Compound, Space group, Case, Method, Remark, Volume [Å³/atom]
InBi2, P6/mmm, +1.6% uniaxial strain along [1-100], DFT-r2SCAN, -, 31.3
Pb3HgTe4, P4/mmm, -, GFN1-xTB (tight binding), -, 29.6
Cs3MoO8, "I-42m, No. 121", -, DFT-PBEsol, -, 18.5
Hf2Si, "I4/mcm, No. 140", +1.5% uniaxial strain along [100], OFR2, -, 18.3
CdHfN2, "I4_1/amd, No. 141", -, DFT (LDA), -, 12.2
YbFCl, P4/nmm, at 3 GPa, DFT-r2SCAN, doubtful: two programs disagree under PBEsol, 15.1
Ta4IrCu3, Pmmm, +1.5% uniaxial strain along [010], DFT-PBEsol, -, 14.8
C10H10Cl2N2Pd, "C2/m, No. 12", -, r2SCAN+rVV10, -, 11.3
HgMg6Te7, "I-4m2, No. 119", -, MACE-MPA-0 (machine-learned potential), -, 34.8
Hg3S2Se, R3m, -, Stillinger-Weber (force field), -, 26.1
TiNbC, P3m1, P3m1 order with 25% unlike pairs, SOGGA11, -, 13.9
InNiF6, R-3, spins alternating (0001) planes, DFT-PBEsol, -, 12.5
CuAl6, "C2/m, No. 12", -, PET-OMat-S (machine-learned potential), -, 15.6
PbAl2ZrO6, "R32, No. 155", -, DFT-r2SCAN, -, 10.5
Hf2TiS4Se2, "P-3m1, No. 164", -, r2SCAN+D3(BJ), -, 22.1
W3S2Se4, "P3m1, No. 156", +1.5% uniaxial strain along [11-20], rev-vdW-DF2, -, 20.5